crystal, case, theory, remark, stable charge across the gap of Si [e]
O vacancy near the interface of HfO2/SiO2 on the Si(001) substrate, "d = 0.8 Å into a-SiO2 from the second SiO2–HfO2 interface (#3), site coordinated by 2 Hf and 1 Si", r2SCAN, one site in one model; shallow levels aren't counted; the defect moves or rebonds away from this site, 0.00
an O vacancy with added H near the interface of HfO2 on Si(001), "6.5 Å into the amorphous HfO2 from interface 1, the upper (001) face of Si against HfO2", TASK, one site in one model; shallow levels aren't counted, 1
O vacancy close to the Si(110)/SiO2 interface, "at a depth of 4.3 Å in amorphous SiO2 from interface 1, 2-fold coordinated by Si", r2SCAN, one site in one model; shallow levels aren't counted, 0.00